Q: What does SevenNet-0 (machine-learned potential) give for trigonal CuAu2AgIn (P3m1)?
A: The formation energy per atom is 0.0 eV/atom.

Task: estimate the HSE06 result for cubic Fe2AlGe (Fm-3m).
Answer: net magnetic moment μ 0.0 μB/atom

Task: estimate the MEAM (force field) result for 27R-SiC (+3% uniaxial strain along [1-100]).
Answer: E_strain 10.40 meV atom⁻¹ and uniaxial stress (tension positive) 10.81 GPa

Q: What does PBEsol give for orthorhombic Mo3V (Cmcm)?
A: The lowest zone-center optical phonon frequency (negative if imaginary) is 151.6 1/cm, the λe-ph is 0.263 and the electron mean free path at 300 K is 16.11 nm.

Q: What does HSE06 give for hexagonal SrHgSn (P63mc) (-2% uniaxial strain along [0001]) (remark: without LO-TO splitting)?
A: The highest-frequency Γ mode without LO–TO splitting is 143 1/cm.

Task: estimate the PBEsol result for cubic Ba2ZrPbO6 (Fm-3m).
Answer: static dielectric constant ε0 50

Task: estimate the MACE-MPA-0 (machine-learned potential) result for hexagonal Ti5CN4 (P-6m2).
Answer: volume 10 Å3/atom

Q: What does r2SCAN give for tetragonal LiIn5 (P4/mmm)?
A: The formation energy per atom is -0.1 eV/atom.